Li<sub>2</sub>Sr<sub>2</sub>CTe (Pmn2<sub>1</sub>), (100) surface, 8.2 Å thin film / MACE-MPA-0 (machine-learned potential) / surface energy: 0.28 J/m2
TiRuGe (P4/nmm), (001) surface, 12.1 Å thin film / PBE (remark: doubtful: it includes the strain energy of another functional's geometry) / surface energy: 0.90 J/m2
MoAs<sub>2</sub> (I4/mmm), (100) surface, 6.7 Å thin film / MACE-MPA-0 (machine-learned potential) / surface energy: 0.75 J/m2
AgO4I (I-42m), (110) surface, 11.1 Å film / PBEsol (remark: doubtful: it includes the strain energy of another functional's geometry) / surface energy: 0.10 J/m2
MoP (P-6m2), (11-20) surface, 8.1 Å film / RPBE (remark: doubtful: it includes the strain energy of another functional's geometry) / surface energy: 2.21 J/m2
C54 TiSi<sub>2</sub> (Fddd), (001) surface, 8.6 Å thin film / MACE-MPA-0 (machine-learned potential) / surface energy: 1.75 J/m2
Ge3Si2C (Imm2), (100) surface, 7.2 Å film / PET-MAD-S 1.6 (machine-learned potential) / surface energy: 1.16 J/m2
α-quartz GeO<sub>2</sub>, (0001) surface, 9.5 Å thin film / PBE+D3 (remark: doubtful: it includes the strain energy of another functional's geometry) / surface energy: 0.89 J/m2
tetragonal SiS2 (I-42d), (110) surface, 8.0 Å film / PBE+D3(BJ) (remark: doubtful: it includes the strain energy of another functional's geometry) / surface energy: 0.75 J/m2
MgZn2O3 (C2/m), (100) surface, 8.9 Å film / SevenNet-l3i5 (machine-learned potential) / surface energy: 1.57 J/m2
B1 GeC, (001) surface, 15.2 Å thin film / r2SCAN / surface energy: 0.82 J/m2
ordered Sn<sub>0.5</sub>Ge<sub>0.5</sub>O<sub>2</sub> (Pmn2<sub>1</sub>), (100) surface, 6.1 Å thin film / PBE (remark: doubtful: it includes the strain energy of another functional's geometry) / surface energy: 1.10 J/m2
PtNiAl<sub>3</sub> (P3m1), (11-20) surface, 6.2 Å thin film / PBE / surface energy: 1.48 J/m2
PtPdSi<sub>2</sub> (Pmc2<sub>1</sub>), (010) surface, 6.1 Å thin film / vdW-DF-cx (remark: doubtful: it includes the strain energy of another functional's geometry) / surface energy: 2.35 J/m2
ZnGeN<sub>2</sub> (P2<sub>1</sub>/c), (010) surface, 6.4 Å thin film / r2SCAN (remark: doubtful: it includes the strain energy of another functional's geometry) / surface energy: 1.47 J/m2
ordered W<sub>0.75</sub>Mo<sub>0.25</sub>Si<sub>2</sub> (Immm), (010) surface, 3.9 Å thin film / vdW-DF-cx (remark: doubtful: it includes the strain energy of another functional's geometry) / surface energy: 2.81 J/m2
CaCd<sub>2</sub>C<sub>3</sub>N<sub>6</sub> (C2/m), (010) surface, 5.3 Å thin film / PBEsol / surface energy: 0.49 J/m2
collapsed tetragonal CaFe<sub>2</sub>As<sub>2</sub>, (100) surface, 7.9 Å thin film / PBEsol (remark: doubtful) / surface energy: 1.72 J/m2
zinc-blende InSb, (110) surface, 13.7 Å thin film / LDA / surface energy: 0.52 J/m2
ordered Hf<sub>0.5</sub>Zr<sub>0.5</sub>O<sub>2</sub> (Pmmn), (010) surface, 7.1 Å thin film / LAK (remark: doubtful: it includes the strain energy of another functional's geometry) / surface energy: 1.25 J/m2
WTi3C4 (R-3m), (11-20) surface, 7.6 Å film / PBE (remark: doubtful: it includes the strain energy of another functional's geometry) / surface energy: 3.42 J/m2
CsCl-type TiFe, (110) surface, 4.1 Å thin film / PBEsol / surface energy: 2.68 J/m2
BaNiS2 (P4/nmm), (100) surface, 8.8 Å film / PBEsol (remark: doubtful: it includes the strain energy of another functional's geometry) / surface energy: 0.74 J/m2
3R-LaCuO<sub>2</sub>, (11-20) surface, 7.7 Å thin film / r2SCAN / surface energy: 0.81 J/m2